First-principles data

Calculations on As1 Au3 S3 (#215) with r2SCAN+rVV10 yield a bulk modulus of 22 GPa. With HSE06 hybrid DFT, we obtain for TmY7Ac8O24 (P1) (remark: 4f levels left out) a theoretical energy band gap of 5.3 eV. With r2SCAN+rVV10, we obtain for a (310) slab of Be3 Se4 Zn1 (#215) a surface energy per unit area of 0.9 J/m2. Calculations on C2 Dy3 Nd3 Pb2 (#166) with r2SCAN meta-GGA yield an average volume per atom of 25 Å³ per atom. Calculations on a (410) slab of K4 Pt1 Rb4 (#87) with r2SCAN meta-GGA yield a surface energy per unit area of 0.1 J/m2. Calculations on ordered PtSe0.5S0.5 (#115) with r2SCAN meta-GGA yield a κ_lat along the a axis at 300 K from the phonon Boltzmann equation in r2SCAN of 51.55 W/m·K, a b-axis lattice thermal conductivity at 300 K from the Boltzmann transport equation with r2SCAN of 51.55 W/m·K, a κL along c at 300 K (r2SCAN-BTE) of 43.54 W/m·K, a Λ50 at 300 K (phonon BTE, r2SCAN) of 225.0 nm, a κL (avg., isotopically pure, 300 K, r2SCAN-BTE) of 49.90 W/m·K and a 4ph scattering rate Γ_4ph normalised by the total rate for heat-carrying modes at 300 K (BTE with r2SCAN force constants) of 8.8 %. With G0W0 from r2SCAN (with r2SCAN's spin-orbit coupling added), we obtain for Bi2 K2 Li2 Sr1 (#166) a theoretical G0W0+SOC direct band gap of 0.96 eV and a theoretical ΔEg (direct minus fundamental, SOC-corrected G0W0) of 0.11 eV. With HSE06 hybrid DFT, we obtain for Pd3 Pt5 Se8 (#81) a theoretical Eg (direct) of 1.03 eV, a bandgap calculated with spin–orbit coupling (SOC) of 0.82 eV, a ρ_calc of 10.16 g/cm3 and an energy above the convex hull of competing phases of 12 meV per atom. Experiment gives SiC (F-43m) a density of 3.2 g/cm³ (cubic, 298 K) and a cohesive energy of 6.34 eV per atom (β (cubic)). With r2SCAN+rVV10, we obtain for 3C-SiC a ρ_calc of 3.23 g/cm3, an energy above the convex hull of competing phases of -324 meV per atom and an atomization energy per atom of 6.59 eV per atom. With r2SCAN, of the electrons alone, at long wavelengths, we obtain for Mn1 P5 Si4 (#1) a n_max − n_min of 0.512 and a refractive index of 4.304. Calculations on Te4 Tl1 Y1 (#129) with r2SCAN+rVV10 yield a bulk modulus of 44 GPa. With r2SCAN meta-GGA, we obtain for Al4 Ca1 Ge4 Mg1 Zn4 (#164) a ΔEf of -0.2 eV per atom. Calculations on Be17 Nb2 (#166) with GGA-PBEsol yield a ΔEf of -0.2 eV per atom. Calculations on SrTaS3 (Pnma) with GGA-PBEsol yield a total magnetic moment per atom of 0.0 μB per atom. Calculations on Mg2TaN2 (P-3m1) with r2SCAN+rVV10 yield a ρ_calc of 6.90 g/cm3, an energy above the convex hull of competing phases of 181 meV per atom, an atomization energy per atom of 5.27 eV per atom and a total density of states (TDOS) at EF of 0.29 per eV per atom. With r2SCAN meta-GGA, we obtain for a (10-1) slab of Br4 F10 H4 Si3 Y4 (#2) (remark: perhaps lowered by a distortion) a surface energy per unit area of 0.4 J/m2.